Q: What does r2SCAN on HSE06 geometries give for a F-for-O substitution (FO) in monoclinic ZrO2 (charge 0, spin 1/2, on the O site with 3 Zr at a mean 2.09 Å, about C1 symmetry, nucleus: Zr with 7 O at 2.03 to 2.29 Å, 3.95 Å from the atom with the most spin) (remark: not checked against measurements)?
A: The quadrupole interaction constant eQV_zz/h for zirconium-91 is -27.6 MHz.